Simulation summary

| crystal | symmetry | method | result |
|---|---|---|---|
| Ti<sub>4</sub>C<sub>2</sub>SbSe | P-6m2 | r2SCAN meta-GGA | Sb 5p orbital occupancy per atom 3.5; occupied Sb 5p band center relative to the Fermi level -3.89 eV; Se 4p orbital occupancy per atom 4.6; occupied Se 4p band center relative to the Fermi level -4.72 eV |
| Lu5Ge3O | P63/mcm | r2SCAN meta-GGA | Lu 5d orbital occupancy per atom 2.0; occupied Lu 5d band center relative to the Fermi level -3.10 eV; Lu 4f orbital occupancy per atom 14; occupied Lu 4f band center relative to the Fermi level -5.21 eV; Ge 4s orbital occupancy per atom 1.3; occupied Ge 4s band center relative to the Fermi level -8.89 eV |
| La<sub>2</sub>CoSi<sub>3</sub> | Fmmm | r2SCAN meta-GGA | Si 3p orbital occupancy per atom 2.9; occupied Si 3p band center relative to the Fermi level -2.97 eV |
| KAuO<sub>2</sub> | Pmmm | r2SCAN meta-GGA | K 3p orbital occupancy per atom 6.0; occupied K 3p band centre relative to the VBM -12.80 eV; Au 5d orbital occupancy per atom 8.8; occupied Au 5d band centre relative to the VBM -4.22 eV; O 2p orbital occupancy per atom 5.0; occupied O 2p band centre relative to the VBM -2.99 eV |